Computed values

WC run on PbMg2As2O8 (R-3, rhombohedral) finished: calculated Eg (direct) = 3.898 eV
DFT-HSE06 run on ScHfTaO6 (P-31c), -0.75% biaxial strain in the (0001) plane finished: calculated Eg (direct) = 5.455 eV, E_strain = 1.897 meV/atom, direction-averaged in-plane stress σip (positive for tension) = -3.174 GPa
DFT-HSE06 run on In4GaSb4As (I-4m2, tetragonal) finished: calculated Eg (direct) = 0.295 eV
DFT-HSE06 run on Cd3Zn3S2Se4 (Pm, monoclinic), +0.8% biaxial strain in the (001) plane finished: calculated Eg (direct) = 1.773 eV
PBE0 run on Li3N (P6/mmm), +1.2% biaxial strain in the (0001) plane finished: calculated Eg (direct) = 2.858 eV
SCAN run on Mg3Zn3S4Se2 (P3m1, trigonal), +2% uniaxial strain along [1-100], other dimensions held finished: calculated Eg (direct) = 2.358 eV
DFT-PBEsol run on LiGaCl4 (I-4, tetragonal), at 2 GPa finished: calculated Eg (direct) = 4.204 eV
HSEsol run on 2H-Si finished: calculated Eg (direct) = 1.657 eV [lab value: Si (Fd-3m): smallest direct gap 3.4 eV (298 K, at Γ)]
QSGW run on H2TeNF5 (P21, monoclinic) finished: calculated Eg (direct) = 7.893 eV
DFT-HSE06 run on AuSb3O6 (P2/m), at 10 GPa finished: calculated Eg (direct) = 1.764 eV
r2SCANh run on LiCa2AgCl6 (R3, rhombohedral), +1% biaxial strain in the (0001) plane finished: calculated Eg (direct) = 5.093 eV
DFT-HSE06 run on Zn5HgSe3Te3 (P3m1, trigonal), at 1 GPa finished: calculated Eg (direct) = 1.268 eV, median optical transition energy = 5.537 eV
r2SCAN-L run on Na2PdCl6 (R-3, rhombohedral) finished: calculated Eg (direct) = 1.558 eV
DFT (LDA) run on alpha-GeTe finished: calculated Eg (direct) = 0.733 eV
DFT (LDA) run on PbZrO3 (P4mm, tetragonal), on the lattice of PbSnO3 finished: calculated Eg (direct) = 2.475 eV
DFT-PBEsol run on K4InBrCl4 (Cm), +1.2% biaxial strain in the (001) plane finished: calculated Eg (direct) = 3.087 eV
SCAN+rVV10 run on BiCsSe2 (R-3m, rhombohedral) finished: calculated Eg (direct) = 1.563 eV
DFT-PBEsol run on AlTaO4 (Cmc21, orthorhombic) finished: calculated Eg (direct) = 3.201 eV
HSEsol run on Pb5S2SeTe2 (I4mm, tetragonal), +0.8% biaxial strain in the (110) plane finished: calculated Eg (direct) = 0.928 eV
mBEEF run on Mg2SeS (P-4m2), -2% uniaxial strain along [100] finished: calculated Eg (direct) = 3.871 eV
DFT (LDA) run on C14H10Br2 (P21/c, monoclinic), at 1 GPa finished: calculated Eg (direct) = 3.286 eV
HSE12s run on C17H10N5O8Se4 (P-1, triclinic), on the lattice of C17H10N5O8S4 finished: calculated Eg (direct) = 1.027 eV, hole conductivity effective mass (directional harmonic mean) = 1.705 m_0
GW (G₀W₀@PBEsol) run on CTe2 (Pa-3, cubic) finished: calculated Eg (direct) = 2.355 eV
DFT-HSE06 run on BaSr3Zr4O12 (P-42m, tetragonal) finished: calculated Eg (direct) = 5.173 eV
DFT-PBEsol run on BaSrAu2S2Cl2 (P4mm) finished: calculated Eg (direct) = 1.106 eV
B3LYP run on KAgHgS2 (C2/m, monoclinic) finished: calculated Eg (direct) = 1.542 eV
r2SCAN+rVV10 run on HfSn2PtS8 (P3m1, trigonal) finished: calculated Eg (direct) = 1.790 eV
DFT-PBEsol run on YAlCO (R-3m, rhombohedral), -0.8% uniaxial strain along [11-20] finished: calculated Eg (direct) = 1.051 eV
DFT-PBEsol run on ScSiNO2 (Imma, orthorhombic) finished: calculated Eg (direct) = 1.490 eV
DFT-HSE06 run on 21R-SiC (R3m) finished: calculated Eg (direct) = 3.982 eV [lab value: SiC (cubic, F-43m): smallest direct gap 6.0 eV (300 K)]
mBEEF run on Cd2Hg2Te3S (P1), -3% uniaxial strain along [001], other dimensions held finished: calculated Eg (direct) = 0.316 eV
DFT-HSE06 run on Al2Ga2Sb3As (P3m1, trigonal) finished: calculated Eg (direct) = 0.633 eV, median optical transition energy = 4.065 eV